Calculated properties

(0 1 0)-oriented Au3 Mg2 Sn1 Sr3 surface (space group Amm2), 6.7 Å film; WC (remark: doubtful: it includes the strain energy of another functional's geometry); surface energy σ: 1.0 J/m^2
D022 VAl3, Cd replacing vanadium, 1 in 9; N12 (remark: doubtful: it includes the strain energy of another functional's geometry); ΔE_sub: 3.1 eV
(10-10)-oriented Pd1 Pt2 Sr6 surface (space group P-31m), 12.7 Å film; PBEsol (remark: doubtful); density of states within about 0.2 eV of the Fermi energy: 0.460 states/eV per atom
Au1 Ca2 Cu3 Ge4 (space group P-4m2), neutral vacancy on the Ca sublattice, 30-atom cell, from the pure elements; r2SCAN+SOC (remark: doubtful: it includes the strain energy of another functional's geometry); formation energy E_f: 3.7 eV